{"formula": "solid Al(NMe3)2Cl3", "case": "molecular solid crystallizing in Pnma with 4 formula units in the primitive cell", "xc": "rev-vdW-DF2", "mean Al-Cl bond length [Å]": 2.199, "mean Al-N bond length [Å]": 2.176, "shortest intermolecular Cl-H contact [Å]": 2.84, "shortest intermolecular H-H contact [Å]": 2.26, "shortest intermolecular C-H contact [Å]": 3.07, "shortest intermolecular Al-C contact [Å]": 4.32}
{"formula": "solid Al(NMe3)2Cl2H", "case": "molecular solid crystallizing in Pnma with 4 formula units in the primitive cell", "xc": "rev-vdW-DF2", "mean Al-Cl bond length [Å]": 2.215, "mean Al-N bond length [Å]": 2.160, "shortest intermolecular Cl-H contact [Å]": 2.83, "shortest intermolecular H-H contact [Å]": 2.31, "shortest intermolecular Cl-C contact [Å]": 3.58, "shortest intermolecular Al-C contact [Å]": 4.34}
{"formula": "Al(NH3)Cl3(cr)", "case": "molecular crystal, space group 61 (Pbca), unit cell of 8 formula units", "xc": "rev-vdW-DF2", "mean Al-Cl bond length [Å]": 2.140, "mean Al-N bond length [Å]": 1.943, "shortest intermolecular Cl-H contact [Å]": 2.45, "shortest intermolecular Cl-N contact [Å]": 3.37, "shortest intermolecular Cl-Cl contact [Å]": 3.57, "shortest intermolecular Cl-Al contact [Å]": 4.23}
{"formula": "solid Al2(dmae)2Cl4", "case": "molecular crystal, space group P21/c, Z = 2 in the primitive cell, hypothetical structure based on the Ga analogue", "xc": "rev-vdW-DF2", "mean Al-Cl bond length [Å]": 2.193, "mean Al-O bond length [Å]": 1.864, "mean Al-N bond length [Å]": 2.077, "shortest intermolecular H-H contact [Å]": 2.04, "shortest intermolecular Cl-H contact [Å]": 2.72, "shortest intermolecular C-H contact [Å]": 2.95}
{"formula": "solid Al(C4H11N)(Me)Cl2 (C4H11N has SMILES CC(C)(C)N)", "case": "molecular crystal, space group P212121, 4 formula units per primitive cell", "xc": "rev-vdW-DF2", "mean Al-Cl bond length [Å]": 2.188, "mean Al-C bond length [Å]": 1.951, "mean Al-N bond length [Å]": 1.988, "shortest intermolecular Cl-H contact [Å]": 2.57, "shortest intermolecular H-H contact [Å]": 2.28, "shortest intermolecular C-H contact [Å]": 2.91}